the reactant complex of the gas-phase protolysis Ta(CH3O)2I3 + CH3OH → Ta(CH3O)3I2 + HI, singlet / ωB97M-V//ωB97X-D3(BJ) (remark: not checked against measurements) / relative enthalpy ΔH at 298 K (isolated reactants taken as zero): -81.9 kJ mol⁻¹
reactant complex of the gas-phase abstraction Sc(Me-amd)3 + H → Sc(CH3NC(CH2)NCH3)(Me-amd)2 + H2, doublet; Me-amd: N,N'-dimethylacetamidinate / PW6B95-D3(BJ)//ωB97X-D3(BJ) (remark: not checked against measurements) / relative enthalpy ΔH at 298 K (isolated reactants taken as zero): -3.6 kJ mol⁻¹
reactant complex of the gas-phase ligand exchange Ni(CH2CHCH2)Cp + Ga(CH3)3 → Ni(CH3)Cp + Ga(CH2CHCH2)(CH3)2, singlet / ωB97M-V//ωB97X-D3(BJ) (remark: not checked against measurements) / relative enthalpy ΔH at 298 K (isolated reactants taken as zero): -26.2 kJ mol⁻¹
intermediate formed when HfI4 undergoes gas-phase ligand exchange with Al(C2H5)3 to yield Hf(C2H5)I3 and Al(C2H5)2I, singlet, with both the old and the new bonds / PW6B95-D3(BJ)//ωB97X-D3(BJ) (remark: not checked against measurements) / relative enthalpy ΔH at 298 K (isolated reactants taken as zero): -101.5 kJ mol⁻¹